When the tantalum selenide TaSe3 [P21/m] (spin polarization neglected) is calculated with optB86b-vdW, the calculated band gap is 0.00 eV.